Computed values

indium selenide bromide [P6₃mc, #186] | LDA | directionally averaged hole effective mass (harmonic mean) 0.559 m_e
NaCN [R3m] | BEEF-vdW (remark: doubtful) | directionally averaged hole effective mass (harmonic mean) 6.822 m_e
InGaPAs [Pmm2, #25], +1.6% (001) biaxial strain | r²SCAN | directionally averaged hole effective mass (harmonic mean) 0.129 m_e | strain energy per atom 3.838 meV/atom | average in-plane stress (tensile positive) 1.606 GPa
CuPN2 [I-42d], -0.8% biaxial strain in the (100) plane | PBEsol (remark: doubtful) | directionally averaged hole effective mass (harmonic mean) 1.744 m_e
Sr2Ta2O7 [Cmc21], +1% biaxial strain in the (001) plane | PBEsol (remark: doubtful) | directionally averaged hole effective mass (harmonic mean) 1.789 m_e
LiNa₂VSe₄ [I4̄2m, #121] | PBEsol | directionally averaged hole effective mass (harmonic mean) 0.614 m_e
InGaS2Se [Cmc21] | rev-vdW-DF2 | directionally averaged hole effective mass (harmonic mean) 0.756 m_e | median ħω of optical transitions 4.811 eV
CdSnBr6 [P3] | r²SCAN | directionally averaged hole effective mass (harmonic mean) 1.000 m_e | configurational energy (R3̄ ordering taken as zero) 27.39 meV/atom